NaH2PO4·2H2O [P212121] / r2SCAN meta-GGA / vibrational free energy (50 K): 179 meV/atom / vibrational free energy (100 K): 177 meV/atom / vibrational free energy (200 K): 170 meV/atom / vibrational free energy (298 K): 158 meV/atom / vibrational free energy (600 K): 97 meV/atom / vibrational free energy (1000 K): -27 meV/atom
InPSeS3 [P1] / r²SCAN+rVV10 / vibrational free energy (50 K): 43 meV/atom / vibrational free energy (100 K): 38 meV/atom / vibrational free energy (200 K): 21 meV/atom / vibrational free energy (298 K): -7 meV/atom / vibrational free energy (600 K): -131 meV/atom / vibrational free energy (1000 K): -354 meV/atom
Cu2Te2O5Br2 [P-4, no. 81] / r2SCAN meta-GGA / vibrational free energy (50 K): 51 meV/atom / vibrational free energy (100 K): 47 meV/atom / vibrational free energy (200 K): 30 meV/atom / vibrational free energy (298 K): 5 meV/atom / vibrational free energy (600 K): -112 meV/atom / vibrational free energy (1000 K): -323 meV/atom
PbYCuS3 [Pnma] / r2SCAN meta-GGA / vibrational free energy (50 K): 29 meV/atom / vibrational free energy (100 K): 24 meV/atom / vibrational free energy (200 K): 1 meV/atom / vibrational free energy (298 K): -32 meV/atom / vibrational free energy (600 K): -176 meV/atom / vibrational free energy (1000 K): -427 meV/atom
orthorhombic caesium lead chloride [Pnma, no. 62] / r²SCAN+rVV10 / vibrational free energy (50 K): 14 meV/atom / vibrational free energy (100 K): 4 meV/atom / vibrational free energy (200 K): -31 meV/atom / vibrational free energy (298 K): -78 meV/atom / vibrational free energy (600 K): -267 meV/atom / vibrational free energy (1000 K): -577 meV/atom
MnOF [Imma, no. 74] / r²SCAN+U / vibrational free energy (50 K): 63 meV/atom / vibrational free energy (100 K): 61 meV/atom / vibrational free energy (200 K): 52 meV/atom / vibrational free energy (298 K): 35 meV/atom / vibrational free energy (600 K): -54 meV/atom / vibrational free energy (1000 K): -228 meV/atom
dieuropium trioxide (Eu2O3) [C2/m, no. 12] / r2SCAN meta-GGA / vibrational free energy (50 K): 48 meV/atom / vibrational free energy (100 K): 45 meV/atom / vibrational free energy (200 K): 32 meV/atom / vibrational free energy (298 K): 10 meV/atom / vibrational free energy (600 K): -99 meV/atom / vibrational free energy (1000 K): -300 meV/atom
Cs2LiInCl6 [R-3m, no. 166] / r²SCAN+rVV10 / vibrational free energy (50 K): 24 meV/atom / vibrational free energy (100 K): 18 meV/atom / vibrational free energy (200 K): -7 meV/atom / vibrational free energy (298 K): -44 meV/atom / vibrational free energy (600 K): -199 meV/atom / vibrational free energy (1000 K): -465 meV/atom
yttrium oxide fluoride (YOF) [Pnma, no. 62] / r2SCAN meta-GGA / vibrational free energy (50 K): 56 meV/atom / vibrational free energy (100 K): 55 meV/atom / vibrational free energy (200 K): 46 meV/atom / vibrational free energy (298 K): 28 meV/atom / vibrational free energy (600 K): -63 meV/atom / vibrational free energy (1000 K): -242 meV/atom
TiMo2AlC2 [P63/mmc, no. 194] / r2SCAN meta-GGA / vibrational free energy (50 K): 68 meV/atom / vibrational free energy (100 K): 67 meV/atom / vibrational free energy (200 K): 60 meV/atom / vibrational free energy (298 K): 44 meV/atom / vibrational free energy (600 K): -37 meV/atom / vibrational free energy (1000 K): -201 meV/atom
CsSb(PO4)2 [P-3, no. 147] / r2SCAN meta-GGA / vibrational free energy (50 K): 88 meV/atom / vibrational free energy (100 K): 85 meV/atom / vibrational free energy (200 K): 75 meV/atom / vibrational free energy (298 K): 59 meV/atom / vibrational free energy (600 K): -23 meV/atom / vibrational free energy (1000 K): -184 meV/atom
MgZrN2 [Pnma, no. 62] / r2SCAN meta-GGA / vibrational free energy (50 K): 72 meV/atom / vibrational free energy (100 K): 71 meV/atom / vibrational free energy (200 K): 64 meV/atom / vibrational free energy (298 K): 51 meV/atom / vibrational free energy (600 K): -25 meV/atom / vibrational free energy (1000 K): -180 meV/atom
CsPt2Se3 [R-3m, no. 166] / r²SCAN+rVV10 / vibrational free energy (50 K): 25 meV/atom / vibrational free energy (100 K): 18 meV/atom / vibrational free energy (200 K): -7 meV/atom / vibrational free energy (298 K): -43 meV/atom / vibrational free energy (600 K): -198 meV/atom / vibrational free energy (1000 K): -464 meV/atom
P2Se [P21/m, no. 11] / r²SCAN+rVV10 / vibrational free energy (50 K): 43 meV/atom / vibrational free energy (100 K): 40 meV/atom / vibrational free energy (200 K): 25 meV/atom / vibrational free energy (298 K): 0.0 meV/atom / vibrational free energy (600 K): -116 meV/atom / vibrational free energy (1000 K): -328 meV/atom
AgTe3 [Im-3m] / r²SCAN+rVV10 / vibrational free energy (50 K): 14 meV/atom / vibrational free energy (100 K): 5 meV/atom / vibrational free energy (200 K): -29 meV/atom / vibrational free energy (298 K): -75 meV/atom / vibrational free energy (600 K): -260 meV/atom / vibrational free energy (1000 K): -565 meV/atom
Ta2Pd3S8 [Pbam, no. 55] / r2SCAN meta-GGA / vibrational free energy (50 K): 44 meV/atom / vibrational free energy (100 K): 41 meV/atom / vibrational free energy (200 K): 27 meV/atom / vibrational free energy (298 K): 4 meV/atom / vibrational free energy (600 K): -108 meV/atom / vibrational free energy (1000 K): -314 meV/atom
indium tellurate (In2TeO6) [Pnnm, no. 58] / r2SCAN meta-GGA / vibrational free energy (50 K): 70 meV/atom / vibrational free energy (100 K): 68 meV/atom / vibrational free energy (200 K): 59 meV/atom / vibrational free energy (298 K): 44 meV/atom / vibrational free energy (600 K): -40 meV/atom / vibrational free energy (1000 K): -206 meV/atom
barium metagermanate (BaGeO3) [P212121, no. 19] / r2SCAN meta-GGA / vibrational free energy (50 K): 61 meV/atom / vibrational free energy (100 K): 58 meV/atom / vibrational free energy (200 K): 44 meV/atom / vibrational free energy (298 K): 22 meV/atom / vibrational free energy (600 K): -82 meV/atom / vibrational free energy (1000 K): -275 meV/atom
NaSi3BO8 [P-1] / r2SCAN meta-GGA / vibrational free energy (50 K): 103 meV/atom / vibrational free energy (100 K): 102 meV/atom / vibrational free energy (200 K): 96 meV/atom / vibrational free energy (298 K): 84 meV/atom / vibrational free energy (600 K): 20 meV/atom / vibrational free energy (1000 K): -115 meV/atom
Sc3As2 [Pnma] / r2SCAN meta-GGA / vibrational free energy (50 K): 34 meV/atom / vibrational free energy (100 K): 32 meV/atom / vibrational free energy (200 K): 16 meV/atom / vibrational free energy (298 K): -10 meV/atom / vibrational free energy (600 K): -134 meV/atom / vibrational free energy (1000 K): -356 meV/atom
SrZrGeO5 [C2/c, no. 15] / r2SCAN meta-GGA / vibrational free energy (50 K): 65 meV/atom / vibrational free energy (100 K): 63 meV/atom / vibrational free energy (200 K): 53 meV/atom / vibrational free energy (298 K): 35 meV/atom / vibrational free energy (600 K): -57 meV/atom / vibrational free energy (1000 K): -234 meV/atom
LaCuHf2N4 [Cmcm, no. 63] / r2SCAN meta-GGA / vibrational free energy (50 K): 57 meV/atom / vibrational free energy (100 K): 55 meV/atom / vibrational free energy (200 K): 43 meV/atom / vibrational free energy (298 K): 23 meV/atom / vibrational free energy (600 K): -76 meV/atom / vibrational free energy (1000 K): -263 meV/atom
Ca2BiGaO6 [P21/c, no. 14] / r2SCAN meta-GGA / vibrational free energy (50 K): 59 meV/atom / vibrational free energy (100 K): 58 meV/atom / vibrational free energy (200 K): 48 meV/atom / vibrational free energy (298 K): 31 meV/atom / vibrational free energy (600 K): -61 meV/atom / vibrational free energy (1000 K): -238 meV/atom
Bi3AsTe6 [R3m, no. 160] / r²SCAN+rVV10 / vibrational free energy (50 K): 14 meV/atom / vibrational free energy (100 K): 5 meV/atom / vibrational free energy (200 K): -30 meV/atom / vibrational free energy (298 K): -76 meV/atom / vibrational free energy (600 K): -261 meV/atom / vibrational free energy (1000 K): -568 meV/atom
ferroelectric sodium nitrite / r2SCAN meta-GGA / vibrational free energy (50 K): 77 meV/atom / vibrational free energy (100 K): 75 meV/atom / vibrational free energy (200 K): 61 meV/atom / vibrational free energy (298 K): 39 meV/atom / vibrational free energy (600 K): -62 meV/atom / vibrational free energy (1000 K): -250 meV/atom
NiGa5 [I4/mcm, no. 140] / r2SCAN meta-GGA / vibrational free energy (50 K): 25 meV/atom / vibrational free energy (100 K): 20 meV/atom / vibrational free energy (200 K): -2 meV/atom / vibrational free energy (298 K): -36 meV/atom / vibrational free energy (600 K): -184 meV/atom / vibrational free energy (1000 K): -439 meV/atom
Ba8SrSb6 [R-3, no. 148] / r²SCAN+rVV10 / vibrational free energy (50 K): 13 meV/atom / vibrational free energy (100 K): 3 meV/atom / vibrational free energy (200 K): -32 meV/atom / vibrational free energy (298 K): -80 meV/atom / vibrational free energy (600 K): -270 meV/atom / vibrational free energy (1000 K): -582 meV/atom
B2 PdCu [Pm-3m] / r2SCAN meta-GGA / vibrational free energy (50 K): 28 meV/atom / vibrational free energy (100 K): 24 meV/atom / vibrational free energy (200 K): 4 meV/atom / vibrational free energy (298 K): -28 meV/atom / vibrational free energy (600 K): -167 meV/atom / vibrational free energy (1000 K): -412 meV/atom
chalcopyrite cadmium tin diarsenide / r²SCAN+rVV10 / vibrational free energy (50 K): 25 meV/atom / vibrational free energy (100 K): 19 meV/atom / vibrational free energy (200 K): -5 meV/atom / vibrational free energy (298 K): -41 meV/atom / vibrational free energy (600 K): -194 meV/atom / vibrational free energy (1000 K): -457 meV/atom
MgPdTeO6 [P-31c] / r2SCAN meta-GGA / vibrational free energy (50 K): 77 meV/atom / vibrational free energy (100 K): 76 meV/atom / vibrational free energy (200 K): 70 meV/atom / vibrational free energy (298 K): 57 meV/atom / vibrational free energy (600 K): -16 meV/atom / vibrational free energy (1000 K): -166 meV/atom
mazorite (tribasic barium phosphate) / r2SCAN meta-GGA / vibrational free energy (50 K): 76 meV/atom / vibrational free energy (100 K): 73 meV/atom / vibrational free energy (200 K): 61 meV/atom / vibrational free energy (298 K): 42 meV/atom / vibrational free energy (600 K): -52 meV/atom / vibrational free energy (1000 K): -230 meV/atom
Pd5ZnSe [P4/mmm, no. 123] / r2SCAN meta-GGA / vibrational free energy (50 K): 25 meV/atom / vibrational free energy (100 K): 20 meV/atom / vibrational free energy (200 K): -3 meV/atom / vibrational free energy (298 K): -37 meV/atom / vibrational free energy (600 K): -184 meV/atom / vibrational free energy (1000 K): -440 meV/atom